{"compound": "GaN", "space_group": "P6₃mc, No. 186", "system": "ordered alloy with Sc substituting for 1 of 4 Ga atoms, wurtzite structure, neutral Ga3ScN4 cell of symmetry P3m1, Sc fills whole (0001) planes, in tension along [0001], other stresses relaxed", "method": "RPBE", "true tensile stress at 13.8% strain [GPa]": 23.6, "true tensile stress at 15% strain [GPa]": 23.5, "true tensile stress at 16.2% strain [GPa]": 22.6, "true tensile stress at 17.5% strain [GPa]": 21.3}
{"compound": "N-doped Pca2₁ HfO₂ with N substituting on 6.25% of the anion sublattice and compensating O vacancies on 3.12% of O sites", "system": "stress-free, Hf32O58N4 cell, single domain, axis 1 the long one and 3 along the polarization as counted from fluorite", "method": "DFT (PBEsol)", "remark": "not checked against measurements", "piezoelectric strain constant d33 [pm/V]": -0.3, "piezoelectric strain constant d31 [pm/V]": -0.3, "piezoelectric strain constant d32 [pm/V]": -1.9, "piezoelectric strain constant d15 [pm/V]": -0.8, "piezoelectric strain constant d24 [pm/V]": 12.7, "d33,f with in-plane substrate clamping, along c [pm/V]": -1.01}
{"compound": "bare (110) face of molybdenum", "system": "tricarbonyl(trimethylenemethane)ruthenium adsorbed on a full inhibitor layer of ethanol (bound by EtOH → C2H5O* + ½ H2; 5.9 per nm²), 1.54 nm² cell", "method": "rev-vdW-DF2//r2SCAN+rVV10", "remark": "not checked against measurements; it binds more strongly between the inhibitors", "adsorption energy for molecular (undissociated) adsorption, negative if favorable [eV]": -0.36}
{"compound": "bare (110) face of tungsten", "system": "(cyclopentadienyl)tris(dimethylamido)hafnium adsorbed on a full inhibitor layer of N,N-dimethylaniline (bound by PhNMe2 → C8H10N* + ½ H2; 2.0 per nm²), 1.48 nm² cell", "method": "r2SCAN+rVV10", "remark": "not checked against measurements", "adsorption energy for molecular (undissociated) adsorption, negative if favorable [eV]": -0.94}
{"compound": "Ga-O bond-breaking step in the aqueous H₃PO₄ etching of In, Ga, Zn or Sn oxide (e.g. IGZO or ITO, modeled by the Ga(OH)₂(H₂O)-OIn(OH)₂(H₂O) cluster)", "system": "3 further explicit waters, etchant at 1 mol/L, a path on which the metal first binds the new group", "method": "PBE0-D3(BJ)/SMD//B3LYP-D4", "remark": "this method missed its lab check; the metal has fewer neighbors than in many solids, so may react far more easily than its film; the metal may hold too few waters; ωB97M-V's barriers on metals are below measured ones; forms with a further bridge, which can be much lower, were left out", "overall free-energy barrier ΔG‡ (25 °C, largest climb from the reactants or any earlier minimum) [kJ/mol]": 51.1, "log10 k (Eyring, per bond, k in s⁻¹, 25 °C, 1 M etchant)": 3.8}
{"compound": "gaseous ZrCp2Cl2", "system": "10 Pa in 100 Pa of N2", "method": "unimolecular rate theory on ωB97M(2)//PBE0-D3(BJ)", "remark": "the same calculation in ωB97M-V missed its lab check on main-group rates", "log10 of an upper bound on the total one-step unimolecular decomposition rate in s⁻¹ at 100 °C": -32.5, "log10 of an upper bound on the total one-step unimolecular decomposition rate in s⁻¹ at 200 °C": -21.2, "log10 of an upper bound on the total one-step unimolecular decomposition rate in s⁻¹ at 300 °C": -13.9, "log10 of an upper bound on the total one-step unimolecular decomposition rate in s⁻¹ at 400 °C": -8.8, "temperature where the upper bound to the summed rate of one-step unimolecular decomposition pathways equals 0.01 s⁻¹ [°C]": 605}
{"compound": "R-stacked bilayer WS₂ sliding from the AbA BcB to the AbA CaC configuration", "system": "under a vertical pressure of 2 GPa, sites lettered from the bottom, anions in capitals", "method": "r2SCAN+rVV10", "remark": "not checked against measurements", "Frenkel-Kontorova shear soliton energy [eV/nm]": 1.271, "Frenkel-Kontorova tensile soliton energy [eV/nm]": 2.038, "domain wall width w_tensile (FK model) [nm]": 5.44}
{"compound": "reaction Ti(N(CH3)2)(NH)* → Ti(N(CH3)2)N* + H* on N/Ti-terminated TiN(100)", "method": "rev-vdW-DF2", "remark": "this method missed its lab check; the barrier may be too low, as DFT didn't follow the whole path", "ETS − EIS, with the adsorbed reactant as initial state [eV]": 1.00}
{"compound": "tetragonal SrTiO₃", "space_group": "I4/mcm, No. 140", "system": "V_O, charge +2, on the O site with 2 Ti at 1.96 Å and 4 Sr at 2.76 Å, atom: O with 2 Ti at 1.93 to 2.00 Å and 4 Sr at 2.67 to 2.98 Å, 2.6 Å from the defect", "method": "r2SCAN ΔSCF", "remark": "such values missed their lab check", "O 1s BE shift referenced to the same crystallographic site in the pristine host [eV]": 0.12, "O 1s binding energy minus its site-averaged value in the defect-free lattice [eV]": 0.12, "initial-state component of the oxygen 1s XPS chemical shift, referenced to the same crystallographic site in the defect-free host [eV]": 0.14, "final-state contribution to the O 1s core-level shift relative to the same site in the perfect crystal [eV]": -0.02}
{"compound": "surface reaction HfCl₃(a) → HfCl₂(a) + Cl(a) on the Si termination of HfSi(210) (unit cell axes b < c < a)", "method": "r2SCAN+rVV10//rev-vdW-DF2", "remark": "this method puts whole depositions too far uphill", "ΔE_rxn (species adsorbed separately) [eV]": 0.69}
{"compound": "amorphous Si₃₆N₂₂C₂₈H₅₄ (SiCN:H, [H] = 39 at.%)", "system": "reaction Si-H + NH3 → Si-NH2 + H2 of one molecule with one Si-H bond, at one 1.47 Å bond picked as typical, with the attacked Si bonded to 1 H and 3 N, and the leaving H to 1 Si", "method": "PBE0-D3(BJ) on r2SCAN+rVV10 geometries", "remark": "the same calculation in r2SCAN+rVV10 missed its lab check on reaction energies; the glass is a bond-switching model", "E(reacted glass) + E(gas-phase by-product) − E(pristine glass) − E(gas-phase reactant) [eV]": -0.29}
{"compound": "gas-phase reaction Al(CH3CH(CH2)CH3)2Cl → Al(CH3CH(CH2)CH3)(CH3)Cl + CH3CHCH2", "method": "ωB97M-V//PBE0-D3(BJ) in PySCF", "remark": "this method missed its lab check on main-group barriers", "ΔH‡ at 298 K for one step [kJ/mol]": 149.0}
{"compound": "Al", "space_group": "Fm-3m", "system": "under a constant hydrostatic pressure of 8 GPa, in shear on (111) along [11-2], other stresses relaxed, stress and strain counted from the hydrostatic state", "method": "r2SCAN meta-GGA", "remark": "past the first instability in r2SCAN", "strain perpendicular to the slip plane at a shear strain of 17.5% [%]": 2.1, "strain perpendicular to the slip plane at a shear strain of 21% [%]": 2.7, "strain perpendicular to the slip plane at a shear strain of 24.5% [%]": 3.2}
{"compound": "reaction SiH4* + Cl* → SiH3* + HCl* on MnP-type RhSi(011)", "method": "non-spin-polarized r2SCAN+rVV10//rev-vdW-DF2 in VASP", "remark": "the same calculation in rev-vdW-DF2 missed its lab check; these minima needn't be the lowest", "activation barrier of the forward step, referenced to the local minimum just before the saddle point [eV]": 1.395, "barrier of the reverse reaction from the nearest minimum on the product side of the transition state [eV]": 0.510}
{"compound": "(112̄4) twin in WC-type TaN", "method": "r2SCAN meta-GGA", "largest cavity radius, center to nearest nucleus [Å]": 2.03}
{"compound": "attack of water that breaks the Si–Si bond of the SiGe cluster model SiH₂(OH)-Si(SiH₃)(GeH₃)₂ in the aqueous phase", "system": "3 further explicit waters, in pure water, direct path with no adduct", "method": "LC-ωPBE-D3(BJ)/SMD//B3LYP-D4", "remark": "this method missed its lab check", "Gibbs energy change ΔG for forming the prereaction complex from the separated reactants at 25 °C [kJ/mol]": 15.0, "Gibbs energy of the first transition state relative to the separated reactants (Si-O forms, Si-Si breaks and 2 H transfers, 25 °C) [kJ/mol]": 94.4, "ΔG of the intermediate vs. separated reactants (bond broken, new group bound to the center, 25 °C) [kJ/mol]": 75.9, "G(TS2) − G(separated reactants) for H transfer at 25 °C [kJ/mol]": 71.2, "Gibbs free energy of the product complex relative to the separated reactants at 25 °C [kJ/mol]": -62.0}
{"compound": "gas-phase dissociative electron attachment e⁻ + ZnMe(NMe2) → ZnMe⁻ + NMe2", "method": "r2SCAN-D4//ωB97X-D3(BJ)", "remark": "not checked against measurements", "thermodynamic energy threshold E_thr at 0 K [eV]": 2.02}
{"compound": "wurtzite AlN with Hf on 18.8% of the cation sites and compensating vacancies on 6.25% of the cation sites", "system": "stress-free, one quasi-random Al36Hf9N48 cell, single domain", "method": "HSE06 hybrid DFT", "remark": "the same calculation in r2SCAN+rVV10 missed its lab check", "piezoelectric strain constant d33 [pm/V]": 18.3, "piezoelectric strain constant d31 [pm/V]": -5.5, "piezoelectric strain constant d15 [pm/V]": -3.1, "d33,f with in-plane substrate clamping, along c [pm/V]": 12.95}
{"compound": "free pair of neutral yttrium and lead atoms", "system": "lowest electronic state found, spin-unrestricted", "method": "scalar-relativistic PBE0", "remark": "unlike r2SCAN's", "net number of unpaired electrons at 2.6 Å": 3}
{"compound": "indium zinc oxide (amorphous, 1 In per 3 Zn)", "system": "O atom (bonded to 3 In and 1 Zn; 3.74 Å from the defect) at an O vacancy holding two H (charge +2; as one H on metal and a hydroxyl; the missing O was bonded to 3 In and 1 Zn; nearest metals Zn at 2.1 Å, In at 2.1 Å, In at 2.2 Å, In at 2.7 Å and Zn at 2.8 Å)", "method": "LAK on r2SCAN geometries", "remark": "such values missed their lab check; a learned potential made the glass", "¹⁷O QCC (C_Q) [MHz]": -1.46}
{"compound": "the reaction Ni(dmap)* → Ni(CH3N(CH3)CH2C(CH3)O)* + H* on Ni/Si-terminated NiSi(010) (axes b < a < c)", "system": "dmap: 1-dimethylamino-2-propoxide", "method": "r2SCAN+rVV10//rev-vdW-DF2", "remark": "this method puts whole depositions too far uphill", "ΔE_rxn (species adsorbed separately) [eV]": 0.06}
{"compound": "Al adatom on a free-standing 1H-MoS₂ monolayer with two neighbouring V_S2 column vacancies, top and bottom S missing in each", "method": "HSE06+rVV10 on r2SCAN+rVV10 geometries", "remark": "not checked against measurements; a trap on the path costs more to leave; leaving the opening costs more", "out-of-plane migration barrier through the layer from the landing site [eV]": 0.56}
{"compound": "reaction CH2NH* → CH2N* + H* on Si-terminated ZrSi2(021) (axes c < a < b)", "method": "rev-vdW-DF2", "remark": "not checked against measurements", "ΔE_rxn (species adsorbed separately) [eV]": -0.40}
{"compound": "gas-phase reaction WCl5(NCO) → WCl5 + NCO", "method": "ωB97M-V//PBE0-D3(BJ) in PySCF", "remark": "not checked against measurements; spin-orbit coupling is treated only roughly", "bond dissociation enthalpy at 298 K [kJ/mol]": 221.1}